Calculated properties

formula, space group, method, result
Ge3Sb2O9, No. 176, HSEsol, calculated smallest direct gap 4.87 eV; calculated band gap with SOC 4.54 eV; crystallographic density D_x 4.83 g cm⁻³; signed distance to the hull of all other phases (positive above) 36 meV per atom
cesium tungstate (Cs2WO4), No. 62, r2SCAN+rVV10, ΔH_f -2.40 eV per atom